Simulation summary

[r²SCAN] Ba6Er2Ga4O15 [P2/c]: hole effective mass at 25° from the a* axis = 7.3 m0, hole eff. mass (2° from [10−1]) = 13 m0, hole mass along the b-axis = 14 m0
[r²SCAN] TaRe3Be8 [#156]: distance between nearest beryllium atoms = 2.16 Å, shortest Re–Be distance = 2.54 Å, shortest Ta–Be distance = 2.59 Å
[r2SCAN+rVV10] AgGaP2Se6 [#163]: mean Bader atomic volume of silver = 19.3 Å^3, mean Bader atomic volume of gallium = 12.6 Å^3, mean Bader atomic volume of phosphorus = 15.2 Å^3, mean Bader atomic volume of selenium = 28.9 Å^3
[r2SCAN+rVV10] PrOI [P4/nmm]: modulus of the iodine nuclear quadrupole coupling e²Qq/h = 92.7 MHz, maximum iodine nuclear quadrupole resonance (NQR) frequency = 27.8 MHz
[r2SCAN shifted to the HSE06 gap] LiCmMo2O8 [#82]: long-wavelength refractive index = 2.12, high-frequency dielectric constant ε∞ = 4.49, n at 589 nm = 2.17, Δn (long-wavelength limit) = 0.067, birefringence Δn at 589 nm = 0.074, Vd = 29
[r2SCAN with spin–orbit coupling] Cs2LiSrBr5 [Cmc21]: valence-band spin-splitting energy = 1 meV, valence-band linear Rashba/Dresselhaus spin-splitting coefficient = 0.06 eV Å, conduction-electron spin splitting = 0.00 meV
[r2SCAN+U] Mn2ZrNbO8 [#65]: formation enthalpy = -2.63 eV/atom
[r²SCAN] Ti4Ni3 [#148]: volume per atom = 13.8 Å3/atom